First-principles data

r²SCAN+rVV10 run on bare (010) surface of β-Ga₂O₃, top Ga atom (originally bonded to 3 O) carrying 3 Cl and 2 PMe3 (the surface has 3 H on its O atoms), simulation cell with a 1.37 nm² cross-section parallel to the surface (remark: a state may be metastable; the surface is metastable, as it has a lower form) finished: Ga Bader charge = 1.49 e, sum of the Bader charges of the ligands = -1.27 e, Δz of the Ga atom (positive outward) = 2.55 Å, d_min(Ga–surface) = 1.97 Å, residual coordination number of the Ga atom to the surface = 1
r²SCAN run on W (No. 229), (110) biaxial tension, equal in-plane strains, zero out-of-plane normal stress (remark: past the first instability in r2SCAN) finished: W–W distance for the most elongated neighbor pair under 10% biaxial strain = 3.017 Å, W–W distance for the most elongated neighbor pair under 12% biaxial strain = 3.072 Å, W–W distance for the most elongated neighbor pair under 14% biaxial strain = 3.127 Å
RPBE//rev-vdW-DF2 run on CH₃CH₂CH₂CH₂(a) → CH₃CH₂CHCH₂(a) + H(a) on the Rh(211) facet finished: transition-state energy relative to the adsorbed reactant = 0.20 eV
transition-state theory on r²SCAN+rVV10 run on non-crystalline Si₃N₄ with 4.3 surface NH₂ and 4.3 surface NH per square nanometer, reaction SiMe3(NHSiMe3) → hmds* + H* (by N-H scission, opening one of the surface's Si-N bonds; SiMe3(NHSiMe3) = hexamethyldisilazane), 1.16 nm² surface unit cell, gas-phase pressure of 10 Pa (remark: this method missed its lab check on sticking probabilities; its edge-sharing tetrahedra may be unusually reactive; one patch of a glass that a learned potential made; the saddle covers only part of the step; the slab has a lower form; with estimated vibrations) finished: log10 of the frequency factor for reaction of the adsorbed molecule in s⁻¹ at 250 °C = 9.8, log k (base 10, k in s⁻¹) for the surface reaction from the adsorbed state at 250 °C = -9.3
r²SCAN + harmonic transition-state theory run on •As≡Ga3 center near the interface of HfO₂ on GaAs(110), 1.2 Å into the GaAs from interface 2, the lower (110) face of GaAs against HfO2, total charge +1, reaction: among the atoms of As-H + H on an anion, a step that breaks As-H and O-H and forms As-H and As-H (remark: one path at one site in one model; a more direct path may be much lower; only H's modes are counted; no tunnelling; not checked against measurements) finished: H/D KIE for the forward step at 125 °C = 3.1, H/D KIE for the forward step at 400 °C = 2.0
HSE06 run on Si dangling bond (backed by two Si and one Ge) with added H near the interface of SiO2 on Si0.75Ge0.25(110) strained to Si, within Si₀.₇₅Ge₀.₂₅, 0.9 Å from interface no. 2 (remark: one site in one model; a lower structure may be missing; this method missed its lab check) finished: binding energy (positive if bound) relative to interstitial H 9.5 Å into the Si0.75Ge0.25 (Fermi level at the VBM of Si0.75Ge0.25) = 2.15 eV, binding energy (positive if bound) relative to interstitial H 9.5 Å into the Si0.75Ge0.25 (Fermi level at mid-gap of Si0.75Ge0.25) = 2.60 eV, binding energy (positive if bound) relative to interstitial H 9.5 Å into the Si0.75Ge0.25 (Fermi level at the CBM of Si0.75Ge0.25) = 2.21 eV
ωB97X-D3(BJ) run on gaseous Ga(OAc)2, name: bis(acetato)gallium finished: shortest center-to-ligand Ga-O distance = 1.986 Å, longest centre–ligand distance r_max(Ga–O) = 2.120 Å, smallest ∠(O–Ga–O) = 64 °, maximum O–Ga–O valence angle = 148 °
r²SCAN run on In-Ga-O in the amorphous phase (In:Ga at. ratio 1:1), O atom (neighbours Ga at 1.87 Å (which has 3 O), Ga at 1.94 Å (4 O), In at 2.04 Å (4 O); 2.58 Å from the defect) at an O vacancy (charge +1; the missing O was bonded to 1 In and 2 Ga; nearest metals Ga at 1.8 Å, Ga at 1.9 Å, In at 2.3 Å, In at 3.5 Å and Ga at 3.6 Å) (remark: not checked against measurements; a learned potential made the glass; this form is never the stable one in HSE06) finished: ¹⁷O isotropic hfcc = -56.2 MHz, smallest-magnitude principal value of the ¹⁷O hyperfine tensor = -44.4 MHz, intermediate-magnitude principal value of the ¹⁷O hyperfine tensor = -44.7 MHz, largest-magnitude principal value of the ¹⁷O hyperfine tensor = -79.6 MHz
LDA run on rock salt AlN with Ca on 4.17% of the cation sites and V on 2.08% of the cation sites, stress-free, one quasi-random Al45Ca2VN48 cell (remark: the same calculation in r2SCAN+rVV10 missed its lab check) finished: energy difference from the wurtzite phase, E − E_wurtzite = 191.3 meV per formula unit
GGA-PBEsol run on wurtzite AlN with Mg on 16.7% of the cation sites and Ti on 16.7% of the cation sites, (0001) film at -2% biaxial strain, one quasi-random Al32Mg8Ti8N48 cell, single domain (remark: not checked against measurements) finished: piezoelectric coefficient e33 = 1.40 C/m², piezoelectric coefficient e31 = -0.71 C/m², piezoelectric coefficient e15 = -0.39 C/m², e31,f = -1.29 C/m²
r²SCAN+rVV10 run on Si₀.₅Ge₀.₅(100)-(2×1), with one H on each dimer atom, etch step (*Ge)2SiF2 + HF(g) → (*Ge)SiF3 + *GeH (HF breaking the Si-Ge back bond; once the site has reacted with 1 HF), bonded neighbors of one Si in the initial state: F (1.60 Å), F (1.60 Å), Ge (2.37 Å), Ge (2.37 Å), lateral cell area 1.22 nm² (remark: one random arrangement of the alloy) finished: ZPE(TS) − ZPE(adsorbed state) = -0.14 eV, change in zero-point energy from the separated reactants to the transition state = -0.07 eV, ZPE correction to E_ads before reaction = 0.06 eV, zero-point energy correction to the reaction energy, from separated reactants to product = 0.02 eV
ωB97M-V//r²SCAN+rVV10 run on a-SiO₂ with a surface OH coverage of 4.1 per nm², tetrakis(ethylmethylamido)hafnium adsorbed on a full inhibitor layer of (dimethylamino)trimethylsilane (bound by SiMe3(NMe2) + H* → SiC3H9* + C2H7N; 2.8 per nm²), less one molecule per cell,, cell footprint 1.45 nm² (remark: not checked against measurements; one patch of a glass that a learned potential made; the slab has a lower form) finished: ΔE_ads for the molecularly adsorbed state (negative = stable) = -0.94 eV